Calculated properties

When the etch step (*O)2Si(OH)2 + HF(g) → (*O)2SiF(OH) + H2O(g) (HF replacing OH) on amorphous SiO2 with 4.1 OH per nm² (at a site where one Si atom starts bonded to O at 1.60, O at 1.63, O at 1.64, O at 1.64 Å, 1.45 nm² cell) is calculated with r2SCAN+rVV10 (remark: not checked against measurements; one patch of a glass that a learned potential made; one site of one small amorphous model; the surface is metastable, as it has a lower form), the adsorption energy of the reactant in the initial state, negative when bound is -0.78 eV.